[HSE06 on r2SCAN+rVV10 geometries] cubic rocksalt (B1) AlN with zinc and zirconium substituting 16.7% and 16.7% of the cations, respectively, unstressed, disorder represented by a single Al32Zn8Zr8N48 quasirandom cell (remark: this method missed its lab check): computed band gap (counting any defect levels) = 2.46 eV
[DFT (r2SCAN)] cubic BP (boron phosphide) (F-43m), 1/2[1-10](111) slip, shuffle-type slip plane (remark: not checked against measurements): unstable stacking fault energy (also relaxed sideways) = 3550 mJ/m², fraction of the slip at the energy's maximum (also relaxed sideways) = 0.5
[HSE06 ΔSCF] amorphous La2O3 on amorphous HfO2, O atom (bonded to 4 La at 2.33 to 2.57 Å; 5.7 Å into the amorphous La2O3 from the interface) in a stack (remark: atoms' shifts narrowly missed their lab check; one small model of the interface): core-level O 1s binding-energy shift (relative to the mean line inside the amorphous La2O3) = -0.06 eV
[r2SCAN on r2SCAN+rVV10 geometries] hydroxylated α-Al2O3(0001) termination with 15.3 μ-OH/nm², C atom (in C8H10O2Ru; bonded to O and Ru; one of 2 alike) of the adsorbed product of the step Ru(dmbd)(CO)3 → Ru(dmbd)(CO)2* + CO (dmbd = 2,3-dimethylbutadiene), adsorbate coverage of 0.73 per nm² (remark: the product may have lower forms): Bader charge of C (ground state) = 0.94 e, Bader charge of C (with the core hole, counting its charge) = 0.37 e, adsorbate's gain of Bader electrons with the core hole (which overstates the charge transfer) = 0.14
[transition-state theory on r2SCAN+rVV10] a-HfO2 with an OH site density of 6.7 sites/nm², reaction O-H* + HfCl4 → O-HfCl3* + HCl at a full inhibitor layer of benzenethiol (bound by PhSH + OH* → C6H5S* + H2O; 4.2 per nm²), 1.19 nm² surface unit cell, gas-phase pressure of 10 Pa (remark: not checked against measurements; from a constrained structure, not a true saddle; one patch of a glass that a learned potential made; other bonds change too; with estimated vibrations): log10 of the prefactor of the reaction from the adsorbed state in s⁻¹ (250 °C) = 13.2, log10 of the rate constant of the reaction from the adsorbed state in s⁻¹ (250 °C) = -5.0
[DFT (PBEsol)] 3C-silicon carbide, iron replacing carbon (Fe_{C}), +2 charge state with 2 unpaired electrons, Fe displaced to an interstitial-like position next to a vacancy (remark: from a small supercell, whose images affect the defect strongly; rough, as it relaxed to another structure than r2SCAN's; that move may be an artifact of one k-point; rough, as its distortion may be an artifact of one k-point): distance from Fe to Si (the 7th nearest Si among the neighbors of Fe and of its starting site) = 3.58 Å
[HISS] monoclinic InGaZnO4 (IGZO) (P2/m), vacancy-lithium pair (V_{In}–Li_{Zn}), cation-ordered structure, In site coordinated by 6 O, average distance 2.19 Å, total magnetic moment 1 μB for q = -1 and 2 μB for q = -2, metastable configuration for q = -1 (remark: may be a broken-symmetry spin state; one charge is never the lowest (negative U); other motions may carry the capture; the carrier changes its orbital on the way; such barriers missed their lab check, and real ones can be far lower): Marcus capture barrier (electron capture at charge -1) = 0.31 eV
[r2SCAN on r2SCAN+rVV10 geometries] bare MgO(100), C atom (bonded to O and W; one of 5 alike) of intact adsorbed W(CO)6, coverage 0.71 per nm²: Bader charge of C (ground state) = 0.74 e, Bader charge of C (with the core hole, counting its charge) = 0.17 e, adsorbate's gain of Bader electrons with the core hole (which overstates the charge transfer) = 0.16, range of the initial-state C 1s shifts over the like atoms (highest less lowest) = 0.36 eV
[DFT (PBEsol)] Li2PtH2 (Immm), r2SCAN structure, axes a < b < c: mean Fermi velocity = 10.2 ×10⁵ m/s
[rev-vdW-DF2//r2SCAN+rVV10] C2H4/a-SiO2 with 4.1 surface Si-CH3 groups per nm², coverage 0.69 per nm², reacted: C3H7 (with CH3 from the surface, on Si) (remark: not checked against measurements; one small patch, and a learned potential made the glass; other products may be lower): reactive adsorption energy from the gas (negative if exothermic) = -1.13 eV
[HISS] aluminum on the indium site with added hydrogen near the interface of a-Al2O3 on a-In3GaZn2O8, 0.1 Å into the a-Al2O3 from interface 1 (remark: one site in one model; includes a wider rearrangement of the stack; not checked against measurements): passivation reaction energy (negative if exothermic) exchanging atoms with H2 molecules (Fermi level at mid-gap of amorphous In3GaZn2O8) = -2.37 eV
[r2SCAN ΔSCF on r2SCAN+rVV10 geometries] bare Si(100) p(2×2) surface with tilted dimers, Cl atom (in Cl2Zr; bonded to Zr; one of 2 alike) of reacted ZrCl4 (split into Cl2Zr (on Si) and 2 × Cl (on Si)), adsorbate coverage of 0.85 per nm² (remark: not checked against measurements; other products may be lower): core-level Cl 2p3/2 binding-energy shift (relative to Cl bonded to Zr in gaseous ZrCl4) = -2.13 eV, initial-state part of the Cl 2p3/2 shift (relative to Cl bonded to Zr in gaseous ZrCl4) = -0.40 eV, final-state (screening) part of the Cl 2p3/2 shift (relative to Cl bonded to Zr in gaseous ZrCl4) = -1.73 eV
[transition-state theory on r2SCAN+rVV10] clean W(110) surface, methoxo(methyl)bis(methylcyclopentadienyl)hafnium adsorbed on a full inhibitor layer of butylphosphonic acid (bound by BuPO3H2 → PC4H10O3* + ½ H2; 5.4 per nm²), less one molecule per cell,, 1.48 nm² of surface per supercell (remark: not checked against measurements; the reference layer relaxed to a lower form; with estimated vibrations): log10 of the rate constant of molecular desorption in s⁻¹ (150 °C) = 12.4
[rev-vdW-DF2] HCOOH adsorbed on Ru(0001) precovered with 1.9 (EtCp) per nm², 1.59 nm² cell: shortest bond from adsorbate O to surface Ru = 2.19 Å, longest O-C bond length within the adsorbate = 1.31 Å, C-H bond length within the adsorbate = 1.10 Å, O-H bond length within the adsorbate = 1.05 Å
[DFT (r2SCAN)] a-InGaZnO (In:Ga:Zn = 5:1:6), In atom (bonded to 5 O; 3.77 Å from the defect) at an O vacancy (charge +2; the missing O was bonded to 3 In; nearest metals In at 2.3 Å, In at 2.5 Å, In at 3.0 Å, In at 3.2 Å and In at 3.3 Å) (remark: such values missed their lab check, which had only other elements; a learned potential made the glass; includes a lasting rearrangement of the glass): quadrupole coupling C_Q of ¹¹⁵In = 257 MHz, field-gradient asymmetry η = 0.37
[DFT (r2SCAN)] bcc Mo(110) / 29 O atoms per nm² / hcp Ru(0001) junction, bottom-up sequence, lattice matching 14:15 (surface cells), largest strain 1.4%, in-plane rotation of close-packed rows 11° per successive crystal (remark: this method missed its lab check; an idealized interface; the parted faces rebuild; a lower structure may exist): work of separation (at the weakest cut) = 0.84 J/m²
[B2GP-PLYP-D3(BJ)//ωB97X-D3(BJ)] gaseous C2Cl4, name: tetrachloroethylene (remark: not checked against measurements): anion vertical detachment energy = 2.84 eV
[r2SCAN+rVV10] a free-standing (001) film of 6 cation layers cut from monoclinic (P21/c) Hf0.5Zr0.5O2, Hf and Zr in alternate planes, with 1 × (3 O replaced by 2 N) on each face per 27 Å² cell (remark: not checked against measurements): mean bond length of N bound to 4 cations (at the face with the lower vacuum level) = 2.20 Å, mean Bader charge of N bound to 4 cations (at the face with the lower vacuum level) = -1.73 e, mean bond length of O bound to 2 cations (at the face with the lower vacuum level) = 2.03 Å, mean Bader charge of O bound to 2 cations (at the face with the lower vacuum level) = -1.29 e
[ωB97X-D3(BJ)] intermediate of the gas-phase ligand exchange Ir(acac)(CO)2 + BCl3 → IrCl(CO)2 + BCl2OC(CH3)(CHC(CH3)(O)), singlet, with both the old and the new bonds; acac: acetylacetonate: B-O distance (bond that the reaction forms) = 1.43 Å, B-O Mayer bond order (bond that the reaction forms) = 1.03
[RPBE//rev-vdW-DF2] Al(N(CH3)2)2(iPr-amd) adsorbed on Al/Ni-terminated NiAl(110), iPr-amd: N,N'-diisopropylacetamidinate (remark: the same calculation in rev-vdW-DF2 missed its lab check): adsorption energy (negative if bound) = 0.40 eV, formation energy (against Al(s), CH4(g), NH3(g) and H2(g)) = 12.12 eV
[HSE06 on r2SCAN geometries] amorphous In-Zn-O with In:Zn = 1:3, H atom (neighbours Zn at 1.70 Å (which has 2 O), Zn at 1.71 Å (3 O); nearest O at 2.91 and 2.93 Å) at an O vacancy holding two H (charge +1; as two H on metals; the missing O was bonded to 4 Zn; nearest metals Zn at 1.7 Å, Zn at 2.0 Å, Zn at 2.5 Å, Zn at 3.2 Å and Zn at 3.5 Å) (remark: a learned potential made the glass; the structure isn't a minimum in HSE06; this form is never the stable one in HSE06): isotropic ¹H hyperfine coupling = 31.6 MHz, principal ¹H hyperfine value (smallest in size) = 29.1 MHz, principal ¹H hyperfine value (middle in size) = 31.3 MHz, principal ¹H hyperfine value (largest in size) = 34.5 MHz
[ωB97M-V//ωB97X-D3(BJ)] ion-pair production in the gas phase (e + YCl3(OH2) → H2O⁺ + YCl3⁻ + e) (remark: not checked against measurements): thermochemical threshold energy at 0 K = 12.21 eV
[r2SCAN with semicore states] amorphous In-Ga-Zn oxide (In:Ga:Zn = 1:1:2), O atom (bonded to 1 In and 2 Zn at 1.89 to 2.03 Å), defect-free, quenched sample 5 (remark: such values missed their lab check; a learned potential made the glass): quadrupole coupling C_Q of ¹⁷O = 4.43 MHz
[r2SCAN+rVV10] a 3-atom Pd cluster on bare NiSi(010), in the setting Pnma, whose b is the shortest axis, lowest form found, including any reaction with the surface (remark: may include a change of the surface itself; it reacts with the surface, and a lower structure may well be missing; the thin slab distorts; the surface is metastable, as it has a lower form): shortest Pd-Pd distance within the cluster = 2.77 Å, shortest distance to a surface Si atom = 2.36 Å, net Bader charge on the cluster = -1.55 e, net Hirshfeld spin moment on the cluster = 0.0 μB, adhesion energy against the free cluster frozen in this shape (positive if bound) = 13.96 eV